First-principles data

H/Si(111) (initially one H atop each surface Si) with 0.9 × 10¹⁴ cm⁻² of added HF, recoil ejection of SiF from the surface, T = 0 K, supercell area 1.15 nm², one trajectory following a 9.024 eV outward normal recoil of the whole SiF species, with its Si atom 1.63 Å deeper than the topmost atom and 3 Si–Si bonds to the surface
functional: r2SCAN molecular dynamics
gain in potential energy (at 121.26 fs): 7.81 eV

initially bare TiN(100), then modified (N replaced by O: 2.8 per nm²), recoil ejection of O from the surface, kick along the outward normal to the O atom, which has 5 O-Ti bonds to the surface and lies 0.14 Å below the highest atom, 0.71 nm² cell at 0 K, one trajectory after a recoil of 9.485 eV
functional: r2SCAN molecular dynamics
gain in potential energy (at 49.74 fs): 7.66 eV
gain in potential energy (at 62.43 fs): 7.75 eV

(10-10) surface of β-Si<sub>3</sub>N<sub>4</sub> bearing 4.5 NH<sub>2</sub> and 4.5 NH per nm², recoil ejection of NH2 from the surface, recoil: 5.418 eV to whole NH<sub>2</sub>, direction: outward normal, surface attachment: 1 N-Si bond, depth of group's N below highest atom: 0.52 Å, cell: 1.32 nm², temperature: 0 K, one trajectory
functional: r2SCAN molecular dynamics
gain in potential energy (at 7.01 fs): 1.52 eV
gain in potential energy (at 15.56 fs): 2.99 eV
gain in potential energy (at 27.56 fs): 4.06 eV
gain in potential energy (at 42.56 fs): 4.52 eV
gain in potential energy (at 60.56 fs): 4.69 eV

bare TaC(100) slab, recoil ejection of C from the surface, 0.79 nm² slab at 0 K, outermost C with 5 bonds to substrate Ta, launched at 9.255 eV along the outward normal, single run
functional: r2SCAN molecular dynamics
gain in potential energy (at 51.16 fs): 7.97 eV
gain in potential energy (at 66.25 fs): 8.01 eV

(0001) facet of a graphite crystal, one impact of a neutral 14 eV Ar atom, projectile launched 45° from the normal, aimed to miss one top-layer carbon atom by 1.42 Å and another by 0.43 Å, 0 K substrate, depths taken from the highest host atom, negative above it
functional: r2SCAN molecular dynamics
remark: one trajectory, not a mean
gain in potential energy (at 1.3 fs): -0.03 eV
gain in potential energy (at 9.2 fs): 0.13 eV
gain in potential energy (at 17.2 fs): 0.98 eV
gain in potential energy (at 25.7 fs): 3.13 eV
gain in potential energy (at 31.5 fs): 4.31 eV
gain in potential energy (at 35.7 fs): 4.70 eV

monoclinic HfO<sub>2</sub>(-111) after fluorination to a coverage of 18.3 F/nm², one impact of a neutral 35 eV Ar atom, incident at 90° to the surface plane, undeflected path 1.14 Å from F and 1.30 Å from Hf, respectively 1.0 Å above and 0.5 Å below the highest host atom, depth positive below that atom, target temperature 0 K
functional: r2SCAN molecular dynamics
remark: one trajectory, not a mean
gain in potential energy (at 29 fs): 14.44 eV
gain in potential energy (at 39.8 fs): 14.92 eV
gain in potential energy (at 78.3 fs): 19.77 eV
gain in potential energy (at 107.6 fs): 17.19 eV
gain in potential energy (at 121.3 fs): 15.65 eV
gain in potential energy (at 148.2 fs): 15.45 eV

rearranged form of amorphous SiO2 with OH, recoil ejection of H from the surface, single recoil event of 7.065 eV, outermost H knocked outward at 0° to the surface normal, 1 H-O bond to the substrate, 1.45 nm² supercell at 0 K
functional: r2SCAN molecular dynamics
remark: a learned potential made the glass
gain in potential energy (at 1.51 fs): 1.23 eV
gain in potential energy (at 3.28 fs): 3.43 eV
gain in potential energy (at 6.06 fs): 4.92 eV
gain in potential energy (at 11.09 fs): 5.41 eV
gain in potential energy (at 18.79 fs): 5.63 eV

bare Pt(111), one impact of a neutral 14.3 eV Xe atom, incident at 45° from the normal, on a line that passes 1.72 Å from Pt at the top and 1.99 Å from Pt at the top, slab at 0 K, depths below the host's highest atom, negative above it
functional: r2SCAN molecular dynamics
remark: one trajectory, not a mean
gain in potential energy (at 299 fs): 2.34 eV